Computed values

α-cristobalite SiO2(101) with 4.9 single silanols per nm², Zr atom (in C4H13N2Zr; bonded to H and 2 N, and to 2 O of the surface) of the adsorbed product of the step O-Zr(NMe2)3* → O-ZrH(NMe2)2* + MeN=CH2 (earlier: Zr(NMe2)4 binds at O-H and loses NMe2 as HNMe2), coverage 0.61 per nm² | r2SCAN ΔSCF on r2SCAN+rVV10 geometries (remark: not checked against measurements; the product may have lower forms; less sure for a transition metal in a compound) | core-level Zr 3d5/2 binding-energy shift (relative to Zr bonded to 4 N in gaseous Zr(NMe2)4) 0.92 eV | initial-state part of the Zr 3d5/2 shift (relative to Zr bonded to 4 N in gaseous Zr(NMe2)4) 1.29 eV | final-state (screening) part of the Zr 3d5/2 shift (relative to Zr bonded to 4 N in gaseous Zr(NMe2)4) -0.37 eV
hydroxylated m-ZrO2(-111) slab with 4.5 bridge-bonded OH per nm² of surface, surface Zr atom (bonded to 6 O, and to S of the adsorbate; 1.8 Å below the adsorbate-free surface's top heavy atom; one of 2 alike) beside reacted H2S (split into SH (on Zr) and H (on O)), surface coverage 0.75 nm⁻² | PBEsol ΔSCF on r2SCAN+rVV10 geometries (remark: its lab check passed, but had no case like this; other products may be lower; less sure for a transition metal in a compound) | core-level Zr 3d5/2 binding-energy shift (relative to the substrate's own line) -0.01 eV